Computed values

DFT-PBEsol predicts that monoclinic Si5Ge3C2 in Cm (pressurized to 3 GPa) has a volume per atom of 16.0 A^3/atom.
HSE06+BSE gives monoclinic CH3Br in P2_1/c an EB of the lowest-lying direct exciton of 2.042 eV and a n(589 nm) with excitonic effects of 1.785.
DFT-r2SCAN gives tetragonal RuVHf2 in P4/mmm (with the lattice vectors of Hf2TaRu) an elastic-constant Debye temperature TD of 308.1 K.
DFT-PBEsol predicts that NbMo2Ge2Si4 in Fmm2 has a DOS within ~0.2 eV of EF of 0.315 states/eV per atom, a polycrystalline shear modulus in the Voigt-Reuss-Hill approximation of 150.6 GPa, a VRH Young's modulus of 358.7 GPa, a νH of 0.191, a longitudinal acoustic velocity (polycrystalline average) of 7.473 km/s and a vt (polycrystal) of 4.618 km/s.
DFT-HSE06 gives triclinic SrBaH2Br4 in P1 (P1 site ordering, fraction of unlike pairs = 58%) a computed electronic band gap of 5.75 eV.
DFT-PBEsol predicts that Cs2SeO3 in P321 (remark: doubtful) has a hole effective mass (harmonic mean over directions) of 2.551 m0.
AM05 predicts that hexagonal In5PdY3 in P-62m (remark: doubtful: it includes the strain energy of another functional's geometry) has a formation enthalpy of -0.64 eV per atom.
MS2 gives rhombohedral InLaS2 in R-3m (pressurized to 0.5 GPa) an average electron effective mass of 1.64 m0.
DFT-r2SCAN gives tetragonal InAuZr in P4_2/mmc a volume per atom of 23.4 A^3/atom.
PBEsol+DMFT predicts that hexagonal GaPtTi in P6_3/mmc has a largest paramagnetic-state d-shell local moment at long times of 0.228 Bohr magnetons, a maximum instantaneous local moment of a d shell of 1.610 Bohr magnetons and a quasiparticle mass enhancement of 1.217.
DFT-r2SCAN gives rhombohedral SnMg3Se2Te2 in R3m (+2.4% (11-20) biaxial strain) an average electron effective mass of 0.26 m0.
rVV10 gives HfTaNb2S8 in C2/m (+2% biaxial strain in the (100) plane) a volume per atom of 21.1 A^3/atom.
r2SCAN+D3(BJ) predicts that rhombohedral CuSbF6 in R-3 has a total magnetic moment per atom of 0.01 μB per atom.
DFT-HSE06 gives orthorhombic Ti4MgCaO10 in Amm2 (remark: doubtful) an average electron effective mass of 1.26 m0.
r2SCAN+D3(BJ) predicts that C12H8AuN5O3 in C2 (+1.5% biaxial strain in the (001) plane, other dimensions held) has an E_strained − E_unstrained of 0.642 meV per atom and a mean in-plane stress σ∥ (positive = tensile) of 0.612 GPa.
PET-OMat-S (machine-learned potential) predicts that Pd10SeS7 in P1 has a volume per atom of 17.3 A^3/atom.